First-principles data

We ran Boltzmann equation in the hybrid HSE06 on monoclinic ZnSnO2 (C2/m) and found that its share of the lattice thermal conductivity that is tunnelling between modes at 300 K by the Boltzmann equation in HSE06 is 13.28 %, its mean width of the phonons, as a share of their frequency, at 300 K by the Boltzmann equation in HSE06 is 3.84 % and its mean lattice thermal conductivity in HSE06 at 300 K is 2.27 W/(m K).